MgSc<sub>2</sub>Pd<sub>3</sub> (P4/mmm), +3.6% uniaxial deformation along [110], cell otherwise fixed by r2SCAN → mean distance to the nearest neighbour 2.810 Å, shortest distance from Mg to its first shell of neighbours 2.807 Å, longest distance from Mg to its first shell of neighbours 3.335 Å
Ru2NiAl3 (Cmmm), on the lattice of Ru2PtAl3 by r2SCAN → mean distance to the nearest neighbour 2.566 Å, mean distance from the Ni site to its 14 nearest neighbours 2.761 Å
CaAuZn<sub>2</sub>Si (I4mm), -3.6% uniaxial deformation along [100], cell otherwise fixed by r2SCAN → mean distance to the nearest neighbour 2.574 Å, shortest distance from Ca to its first shell of neighbours 3.111 Å, longest distance from Ca to its first shell of neighbours 3.565 Å
CaO, [110]–[001] shear strain: +1.5% by r2SCAN → mean distance to the nearest neighbour 2.405 Å, shortest distance from Ca to its first shell of neighbours 2.405 Å, longest distance from Ca to its first shell of neighbours 2.405 Å
MoNi (Pmma), [001]–[100] shear strain: +2.25% by r2SCAN → mean distance to the nearest neighbour 2.565 Å, shortest distance from Ni to its first shell of neighbours 2.537 Å, longest distance from Ni to its first shell of neighbours 2.740 Å
Sr<sub>5</sub>Se<sub>4</sub>Te (Immm), lattice parameters set to Ba<sub>5</sub>Se<sub>4</sub>Te values by r2SCAN → mean distance to the nearest neighbour 3.307 Å, mean distance from the Sr site to its 6 nearest neighbours 3.368 Å
CoInSi (P2<sub>1</sub>/m), +3% biaxial strain in (010), no Poisson relaxation by r2SCAN → mean distance to the nearest neighbour 2.431 Å, shortest distance from Si to its first shell of neighbours 2.301 Å, longest distance from Si to its first shell of neighbours 2.562 Å
HgSiF<sub>6</sub> (R-3), lattice parameters set to HgGeF<sub>6</sub> values by r2SCAN → mean distance to the nearest neighbour 1.777 Å, mean distance from the Si site to its 6 nearest neighbours 1.699 Å
CaSn<sub>2</sub>Te<sub>3</sub> (Immm), lattice parameters set to CaPb<sub>2</sub>Te<sub>3</sub> values by PBEsol → mean distance to the nearest neighbour 3.200 Å, mean distance from the Sn site to its 6 nearest neighbours 3.201 Å
MgCN2 (P63/mmc), +2.25% shear strain between [1-100] and [0001] by r2SCAN → mean distance to the nearest neighbour 1.466 Å, shortest distance from C to its first shell of neighbours 1.223 Å, longest distance from C to its first shell of neighbours 1.223 Å
Ti8Fe3Ni (P422), on the lattice of Zr8Fe3Ni by PBEsol → mean distance to the nearest neighbour 2.623 Å, mean distance from the Ti site to its 4 nearest neighbours 2.665 Å
Sn<sub>3</sub>SiGe<sub>4</sub> (Amm2), +1% biaxial strain in (100), no Poisson relaxation by r2SCAN → mean distance to the nearest neighbour 2.551 Å, shortest distance from Si to its first shell of neighbours 2.530 Å, longest distance from Si to its first shell of neighbours 2.621 Å
RbVTe<sub>3</sub> (C222<sub>1</sub>), lattice parameters set to CsVTe<sub>3</sub> values by PBEsol → mean distance to the nearest neighbour 2.783 Å, mean distance from the Rb site to its 12 nearest neighbours 3.903 Å
YAl<sub>2</sub>CNO (R-3m), lattice parameters set to ScAl<sub>2</sub>CNO values by r2SCAN → mean distance to the nearest neighbour 1.942 Å, mean distance from the Y site to its 6 nearest neighbours 2.313 Å
HfZrTiS6 (P3m1), +0.75% uniaxial strain along [11-20] by rVV10 (remark: doubtful: the cells may differ in a second way, such as a distortion that only some of them made, so their differences needn't come from the stated change) → mean distance to the nearest neighbour 2.517 Å, shortest distance from Ti to its first shell of neighbours 2.413 Å, longest distance from Ti to its first shell of neighbours 2.563 Å
Sr<sub>2</sub>Fe<sub>3</sub>O<sub>5</sub> (Cmmm), lattice parameters set to Sr<sub>2</sub>Cu<sub>3</sub>O<sub>5</sub> values by r2SCAN → mean distance to the nearest neighbour 2.061 Å, mean distance from the Fe site to its 4 nearest neighbours 1.949 Å
VMoSi (Ima2), on the lattice of TiMoSi by r2SCAN → mean distance to the nearest neighbour 2.533 Å, mean distance from the V site to its 15 nearest neighbours 2.935 Å
Er3InC (Pm-3m), on the lattice of Er3InO by PBEsol → mean distance to the nearest neighbour 2.561 Å, mean distance from the C site to its 6 nearest neighbours 2.365 Å
Rb2ZnGeS4 (No. 121), on the lattice of Rb2ZnGeSe4 by HSE06 → mean distance to the nearest neighbour 2.550 Å, mean distance from the S site to its 2 nearest neighbours 2.359 Å
MgNb<sub>2</sub>Ti (P4/mmm), lattice parameters set to MgZr<sub>2</sub>Ti values by r2SCAN → mean distance to the nearest neighbour 2.997 Å, mean distance from the Nb site to its 12 nearest neighbours 3.136 Å
Ga<sub>2</sub>Al<sub>4</sub>PNAs<sub>4</sub> (Cm), [001]–[010] shear strain: +3% by HSE06 → mean distance to the nearest neighbour 2.206 Å, shortest distance from Al to its first shell of neighbours 1.922 Å, longest distance from Al to its first shell of neighbours 2.428 Å
BaPb<sub>2</sub>V<sub>6</sub>O<sub>18</sub> (C2), [001]–[010] shear strain: +1.5% by HSE06 → mean distance to the nearest neighbour 1.768 Å, shortest distance from O to its first shell of neighbours 1.619 Å, longest distance from O to its first shell of neighbours 1.809 Å
eta-Mn<sub>3</sub>N<sub>2</sub> (I4/mmm), -2.4% uniaxial deformation along [001], cell otherwise fixed by r2SCAN → mean distance to the nearest neighbour 1.958 Å, shortest distance from N to its first shell of neighbours 1.899 Å, longest distance from N to its first shell of neighbours 2.095 Å
AlNb2B6 (P6/mmm), on the lattice of MgNb2B6 by r2SCAN → mean distance to the nearest neighbour 1.986 Å, mean distance from the Al site to its 12 nearest neighbours 2.430 Å